Calculated properties

CoTeSe in No. 29
functional: r2SCAN
magnetic moment per atom: 0.33 μ_B/atom

RuNbSi2 in No. 55
functional: r2SCAN
magnetic moment per atom: 0.00 μ_B/atom

Al4In2O9 in No. 165
functional: r2SCAN
magnetic moment per atom: 0.00 μ_B/atom

pyrite-type RhTe2
functional: r2SCAN
magnetic moment per atom: 0.00 μ_B/atom

Nb16CsSi4Te8Se8 in No. 83
functional: r2SCAN+rVV10
magnetic moment per atom: 0.00 μ_B/atom

Bi2O3 in No. 63
functional: HSE06
magnetic moment per atom: 0.00 μ_B/atom

In5Rh6Li in No. 71
functional: r2SCAN
magnetic moment per atom: 0.00 μ_B/atom

ZrYb4N4 in No. 10
functional: r2SCAN
remark: the magnetic order is undecided
magnetic moment per atom: 0.00 μ_B/atom

Ga2Zn4Ir5Nb5Mg2Li2 in No. 44
functional: r2SCAN
magnetic moment per atom: 0.00 μ_B/atom

Eu2Ca3C3P2 in No. 62
functional: r2SCAN
magnetic moment per atom: 1.40 μ_B/atom

In2La4NaN3 in No. 166
functional: r2SCAN
magnetic moment per atom: 0.00 μ_B/atom

PtCo4B3 in No. 140
functional: r2SCAN
magnetic moment per atom: 0.00 μ_B/atom